V_O with added F near the a-SiO2/a-InGaZnO4 interface, 0.1 Å into the a-SiO2 from interface 2 | r2SCAN meta-GGA (remark: one site in one model; a nearby site is lower; a lower state of another sort isn't counted; not checked against measurements) | passivation reaction energy (negative if exothermic) exchanging atoms with F2 molecules (Fermi level at mid-gap of amorphous InGaZnO4): -5.34 eV | passivation reaction energy (negative if exothermic) from HF, releasing 1/2 H2 (Fermi level at mid-gap of amorphous InGaZnO4): -2.53 eV
amorphous In-Zn oxide (In:Zn = 2:1), O atom (bonded to 2 In and 2 Zn; 3.17 Å from the defect) at an O vacancy holding two H (charge 0; as two H on metals; the missing O was bonded to 4 In; nearest metals In at 1.7 Å, In at 2.4 Å, In at 2.4 Å, In at 2.8 Å and Zn at 3.7 Å) | r2SCAN meta-GGA (remark: not checked against measurements; a learned potential made the glass; includes a lasting rearrangement of the glass; with the core hole its sign may differ) | initial-state O 1s binding-energy shift (relative to its element's mean in the defect-free film): 0.52 eV | initial-state O 1s binding-energy shift (relative to the same atom without the defect): 0.38 eV